orthorhombic (Pca2_1) Hf0.5Zr0.5O2(001) ferroelectric capacitor with O-terminated RuO2(100) electrodes at zero bias, 8 cation planes thick, ordered alloy, rutile RuO2 strained to fit the film, abrupt single-domain model, polarization counted from cubic fluorite, with 1/2 O added and 1/2 H added for each outermost cation at its top interface / LDA on r²SCAN+rVV10 geometries (remark: not checked against measurements; an energy is sensitive to spin) / E_up − E_down per unit area -0.85 J/m2
shorted thin-film capacitor of wurtzite-structured Al0.67Sc0.33N(0001) with Ti-terminated TiN(111) as top and bottom electrodes, 8 cation planes thick, ordered alloy with zigzag chains of the rarer cation, rock-salt TiN strained to fit the film, abrupt single-domain model, with 1/3 N removed and 1/3 O added for each outermost cation at its top interface / LDA on r²SCAN+rVV10 geometries (remark: not checked against measurements; the electrode is strained by up to 5.6%) / E_up − E_down per unit area -0.66 J/m2